Sc4Pd5Al (P4/mmm) by DFT-r2SCAN -> ρλ product along the least favorable axis 17.5 ×10⁻¹⁶ Ω m²
CsKYb2Bi2 (P4mm) by r2SCAN+rVV10 -> calculated min. direct gap 0.11 eV, calculated band gap including spin-orbit coupling 0.00 eV
La5CoGa (C2/c) by DFT-r2SCAN -> μ_0M_s 0.012 T, spin polarization at the Fermi level 2 %
C7H9N3O4 (P-1) by r2SCAN+rVV10 -> hole effective mass along a 1.8 m₀
V4N3 (I4/mmm) by DFT-r2SCAN -> volume-specific absorption cross-section σ_abs/V of a small sphere in H₂O (400–700 nm) 14 μm²/μm³, volume-specific absorption cross-section σ_abs/V of a small sphere in H₂O (700–1350 nm) 3.6 μm²/μm³
V4CrFe (P4/mmm) by DFT-r2SCAN -> Cr local moment 0.95 μ_B, Fe local moment -1.97 μ_B
LaSc2O2N (P-3m1) by DFT-r2SCAN -> enthalpy of formation -2.84 eV per atom
Mn2Pd5Ge (Pbam) by DFT-r2SCAN -> ⟨q_Bader⟩(Mn) 0.95 e, ⟨q_Bader⟩(Pd) -0.45 e, ⟨q_Bader⟩(Ge) 0.35 e
Ti4InGe7 (I-4m2) by DFT-r2SCAN -> color coordinate L* 80, CIE 1976 a* coordinate -1, b* value 1, chroma in the CIE L*a*b* colour space 2
C10H11BrN4 (P-1) by r2SCAN+rVV10 shifted to the HSE06 gap -> static index of refraction (electronic only) 1.77, high-frequency relative permittivity 3.12, optical constant n at 589 nm 1.81, long-wavelength refractive-index anisotropy 0.415, Δn at 589 nm 0.473, Vd 23
GeI2 (R-3m) by r2SCAN+rVV10 -> germanium electric field gradient (Vzz) 0.36 ×10²¹ V/m², Ge-site field-gradient asymmetry parameter 0.00, Ge NQCC (absolute value) 1.69 MHz, highest-frequency Ge NQR line 0.282 MHz, iodine electric field gradient (Vzz) 1.43 ×10²¹ V/m², I-site field-gradient asymmetry parameter 0.00
C20H14N2 (P21) by r2SCAN+rVV10 -> mean atomic volume 9.5 A^3/atom